{"compound": "SmCuO2", "space_group": "R-3m", "method": "DFT (r2SCAN)", "calculated band gap [eV]": 0.00}
{"compound": "PtS2", "space_group": "P63mc", "system": "on the lattice of PbS2", "method": "SCAN", "calculated smallest direct gap [eV]": 1.128}